PBE+D3(BJ) run on wurtzite aluminum arsenide finished: shear modulus (Hill average) = 38.82 GPa, Young's modulus (Hill average) = 98.96 GPa, elastic constant C11 = 130.7 GPa, elastic constant C12 = 51.38 GPa, elastic constant C13 = 35.87 GPa; vs experimental value: AlAs (F-43m): shear modulus = 42.4 GPa, Young's modulus = 116 GPa
GFN1-xTB (tight binding) run on B6N5P in Cm finished: shear modulus (Hill average) = 271.5 GPa, Young's modulus (Hill average) = 633.5 GPa, Poisson's ratio (Hill average) = 0.167, Vickers hardness (empirical estimate) = 41.00 GPa, longitudinal speed of sound in a polycrystal = 14.27 km/s